DFT results

* ordered ZnTe$_{0.25}$S$_{0.75}$ in P$\bar{4}$3m: WC energy of mixing from ZnTe and ZnS in the F-43m structure 53.66 meV/atom